First-principles data

HgMg3O4 (Cmmm) by r²SCAN => rigidity modulus 63.7 GPa, Young modulus 168 GPa, transverse contraction ratio 0.32, D_calc 6.52 g cm⁻³, bulk modulus 154 GPa, universal anisotropic index 0.78
Pt3AgO6 (Cmmm) by r²SCAN => rigidity modulus 68.5 GPa, Young modulus 186 GPa, transverse contraction ratio 0.36, D_calc 11.2 g cm⁻³, bulk modulus 213 GPa, universal anisotropic index 1.2
BeB2C2 (Pmmn) by r²SCAN => rigidity modulus 163 GPa, Young modulus 386 GPa, transverse contraction ratio 0.18, D_calc 2.33 g cm⁻³, bulk modulus 173 GPa, universal anisotropic index 3.8
PtCuAg2O4 (P2/m) by r²SCAN => rigidity modulus 31.8 GPa, Young modulus 88.6 GPa, transverse contraction ratio 0.39, D_calc 8.50 g cm⁻³, bulk modulus 136 GPa, universal anisotropic index 4.4
Rh3MnHf4 (P4/mmm) by r²SCAN => rigidity modulus 63.4 GPa, Young modulus 171 GPa, transverse contraction ratio 0.35, D_calc 13.3 g cm⁻³, bulk modulus 187 GPa, universal anisotropic index 0.18
Fe23O25 (P-1) by r2SCAN+U => rigidity modulus 67.7 GPa, Young modulus 179 GPa, transverse contraction ratio 0.32, D_calc 5.63 g cm⁻³, bulk modulus 169 GPa, universal anisotropic index 0.14; vs experiment: Fe0.92O (alloy, NaCl structure (B1), Fm-3m): bulk modulus 147 GPa (298 K, isothermal, hydrostatic in neon, pressure derivative fixed at 4, x-ray diffraction compression); Fe0.92O (alloy, rock salt, Fm-3m): Poisson's ratio 0.383 (298 K, Hill average of single-crystal constants, resonance); Fe0.92O (alloy, wustite, NaCl type, Fm-3m): density 5.624 g/cm³; Fe0.92O (alloy, wüstite, Fm-3m): shear modulus 46.1 GPa (single crystal, 298 K, Hill average from single-crystal moduli)
In3AuPt2Sc3 (P-62m) by r²SCAN => rigidity modulus 50.3 GPa, Young modulus 132 GPa, transverse contraction ratio 0.31, D_calc 10 g cm⁻³, bulk modulus 112 GPa, universal anisotropic index 0.50
HfLa2CaO6 (R3) by r²SCAN => rigidity modulus 59.3 GPa, Young modulus 152 GPa, transverse contraction ratio 0.28, D_calc 6.63 g cm⁻³, bulk modulus 106 GPa, universal anisotropic index 0.40
NbBiSe2 (R-3m) by r²SCAN => rigidity modulus 17.1 GPa, Young modulus 47.2 GPa, transverse contraction ratio 0.38, D_calc 7.75 g cm⁻³, bulk modulus 65.8 GPa, universal anisotropic index 14
InCuY2S4 (Cmcm) by r²SCAN => rigidity modulus 31.2 GPa, Young modulus 79.3 GPa, transverse contraction ratio 0.27, D_calc 4.42 g cm⁻³, bulk modulus 57.3 GPa, universal anisotropic index 0.31
NiBaSi2 (Pmmn) by r²SCAN => rigidity modulus 30.8 GPa, Young modulus 80.6 GPa, transverse contraction ratio 0.31, D_calc 5.06 g cm⁻³, bulk modulus 69.2 GPa, universal anisotropic index 6.6
Co3AuSi6 (R-3m) by r²SCAN => rigidity modulus 47.5 GPa, Young modulus 130 GPa, transverse contraction ratio 0.37, D_calc 6.71 g cm⁻³, bulk modulus 167 GPa, universal anisotropic index 1.9